Simulation summary

| crystal | case | method | remark | enthalpy at 298 K relative to the separated reactants [kJ/mol] |
|---|---|---|---|---|
| product complex of the gas-phase protolysis Sc(Me-amd)3 + H2O2 → Sc(Me-amd)2(OOH) + HMe-amd | singlet; HMe-amd: N,N'-dimethylacetamidine, Me-amd: N,N'-dimethylacetamidinate | PW6B95-D3(BJ)//ωB97X-D3(BJ) | not checked against measurements | -116.9 |